HSE06 hybrid DFT gives TaNb₃Au (Cmmm) a cell volume per atom of 17.7 Å^3/atom.